{"formula": "CuCoVO4", "sg": "R3, #146", "xc": "r2SCAN+U+rVV10", "volume [Å³ per atom]": 13.5}
{"formula": "In2SiS5", "sg": "C2/m", "xc": "r2SCAN+rVV10", "volume [Å³ per atom]": 23.6}
{"formula": "FeIn2Te4", "sg": "Pmn21, #31", "xc": "r2SCAN", "volume [Å³ per atom]": 34.6}
{"formula": "LiWO3", "sg": "Pnma, #62", "xc": "r2SCAN+U", "volume [Å³ per atom]": 10.3}
{"formula": "NiAlSi", "sg": "P-62m", "xc": "r2SCAN", "volume [Å³ per atom]": 12.7}
{"formula": "TiVGa", "sg": "P63/mmc, #194", "xc": "PBEsol", "volume [Å³ per atom]": 14.3}
{"formula": "FeSc3O6", "sg": "R3, #146", "xc": "r2SCAN+U", "volume [Å³ per atom]": 11.3}
{"formula": "Ba3YInSb4", "sg": "P63mc, #186", "xc": "r2SCAN", "volume [Å³ per atom]": 36.8}